Simulation summary

Formula, Space group, Method, Remark, Heat of formation [eV/atom]
Hf2MgN, #63, mBEEF, doubtful: it includes the strain energy of another functional's geometry, -0.87
ScPd4Au, #216, LDA, -, -0.47
YZrIn2, #225, rev-vdW-DF2, -, -0.31
HfZr3Pd2, P4mm, r²SCAN+SOC, -, -0.51